First-principles data

- tetragonal CoGdGe3 [#107], same cell size and shape as LaCoGe3: PBEsol DOS near EF (about ±0.2 eV) 0.421 states/eV per atom, spin polarization ratio near the Fermi energy -17.04 %, largest single-site spin moment (m_max) 6.925 Bohr magnetons
- cubic Pt7W [#225]: PBEsol DOS near EF (about ±0.2 eV) 1.274 states/eV per atom, Voigt–Reuss–Hill shear modulus 87.97 GPa, E_Hill 240.3 GPa, stiffness matrix element C11 386.5 GPa, stiffness matrix element C12 255.5 GPa, stiffness matrix element C44 107.2 GPa
- rhombohedral Pt5CoFe [#160], uniaxial strain ∥ [0001]: +1.5%, transverse dimensions constant: optPBE-vdW DOS near EF (about ±0.2 eV) 1.008 states/eV per atom, spin polarization ratio near the Fermi energy -22.87 %, largest single-site spin moment (m_max) 2.914 Bohr magnetons
- orthorhombic Fe2TiB4 [#71], same cell size and shape as TiIr2B4: PBEsol (remark: doubtful) DOS near EF (about ±0.2 eV) 0.729 states/eV per atom
- monoclinic Al5IrNb2 [#12]: HSE03 DOS near EF (about ±0.2 eV) 0.469 states/eV per atom
- hexagonal Al3Zn2NiY3 [#189], -1% uniaxial deformation along [0001]: PBEsol DOS near EF (about ±0.2 eV) 0.675 states/eV per atom, strain-induced change in total energy 0.178 meV per atom, applied uniaxial stress (σ > 0 for tension) -0.362 GPa
- tetragonal FeTa5 [#123]: PBEsol+SOC DOS near EF (about ±0.2 eV) 0.878 states/eV per atom, largest single-site spin moment (m_max) 0.919 Bohr magnetons, largest orbital moment magnitude on any atom 0.048 Bohr magnetons
- tetragonal Al3Cu2Ni2 [#107]: r2SCAN DOS near EF (about ±0.2 eV) 0.328 states/eV per atom